Simulation summary

[LAK] HfSi4C5 in R3m, no. 160 (remark: doubtful: it includes the strain energy of another functional's geometry): E_f = -0.2 eV per atom
[GGA-PBE] Li2H2OS in Pm, no. 6: E_f = -1.1 eV per atom
[MACE-MPA-0 (machine-learned potential)] TlNaI2 in P4/mmm: E_f = -1.0 eV per atom
[GGA-PBE] Ga4SbP3 in P-43m, no. 215: E_f = -0.3 eV per atom
[GGA-PBEsol] Ca2TiSnO6 in Amm2, no. 38 (remark: doubtful: it includes the strain energy of another functional's geometry): E_f = -2.7 eV per atom
[MACE-MPA-0 (machine-learned potential)] HfZrNb2N4 in Pmm2, no. 25: E_f = -1.4 eV per atom
[SevenNet-0 (machine-learned potential)] MoCrNi2 in P4/mmm: E_f = 0.0 eV per atom
[SCAN] AsSbSeTe2 in P21/m, no. 11 (remark: doubtful: it includes the strain energy of another functional's geometry): E_f = -0.1 eV per atom
[GGA-PBEsol] AgAu2Sn in R3m, no. 160: E_f = -0.1 eV per atom
[SevenNet-l3i5 (machine-learned potential)] Li2TaNbS6 in R-3, no. 148: E_f = -0.9 eV per atom
[r²SCAN] Ca4SbBiO in I4mm, no. 107: E_f = -1.8 eV per atom
[GGA-PBEsol] MnPtP in F-43m: E_f = -0.2 eV per atom
[GGA-PBE] CaH2 (calcium hydride) in Fm-3m, no. 225: E_f = -0.5 eV per atom; vs experiment: CaH2 (Pnma): formation enthalpy = -181.5 kJ/mol, or -0.627 eV/atom (single crystal, 298 K)
[GGA-PBEsol] Pb2TeS5 in C2/c, no. 15: E_f = -0.1 eV per atom
[MACE-MPA-0 (machine-learned potential)] SrNbO3 in Cmcm, no. 63: E_f = -2.8 eV per atom
[revPBE+D3(BJ)] stishovite (silica) (remark: doubtful: it includes the strain energy of another functional's geometry): E_f = -2.7 eV per atom; vs experiment: formation enthalpy = -874.4 kJ/mol (stishovite, 298 K)
[SevenNet-0 (machine-learned potential)] Sn2GeSiO8 in P2, no. 3: E_f = -1.9 eV per atom
[MACE-MPA-0 (machine-learned potential)] Na2TaNbO6 in Cm, no. 8: E_f = -2.7 eV per atom
[SevenNet-0 (machine-learned potential)] Zr3HfO8 in R-3m, no. 166: E_f = -3.4 eV per atom
[GGA-PBEsol] Al2InGaO6 in P-6m2, no. 187: E_f = -2.1 eV per atom
[SevenNet-0+D3(BJ) (machine-learned potential)] ZnSnF6 (zinc hexafluorostannate) in Pm, no. 6: E_f = -2.3 eV per atom
[PET-OMAD-S (machine-learned potential)] SnCdSeTe in Pm, no. 6 (remark: doubtful: it includes the strain energy of another functional's geometry): E_f = -0.4 eV per atom
[r²SCAN] In2O3 (indium oxide) in Pnma, no. 62: E_f = -1.7 eV per atom; vs experiment: In2O3 (Ia-3): formation enthalpy = -930.9 kJ/mol (298 K)
[rev-vdW-DF2] WZrTe4 in P-6m2, no. 187: E_f = -0.4 eV per atom